DFT results

Calculations on In4AlPSb4 (R3m, no. 160) with SevenNet-l3i5 (machine-learned potential) yield a B_0 of 41 GPa.
With PBEsol, we obtain for MoGaAs (P4/nmm, no. 129) a B_0 of 173 GPa.
With SevenNet-0 (machine-learned potential), we obtain for Rb2TiF4Cl2 (C2/m) a B_0 of 15 GPa.
Calculations on ZnMnSn (P4/nmm, no. 129) with HSE06 (remark: not the ground state) yield a B_0 of 59 GPa.
Calculations on HgMg3Se4 (P-43m) with PBEsol yield a B_0 of 48 GPa.
With PET-MAD-S 1.6 (machine-learned potential), we obtain for K4HClBr2 (P2/m, no. 10) a B_0 of 15 GPa.
Calculations on BaRuCuGe2 (I-4m2) with HSE06 yield a B_0 of 62 GPa.
With SevenNet-0 (machine-learned potential), we obtain for Ir2CrGaO8 (Immm, no. 71) a B_0 of 183 GPa.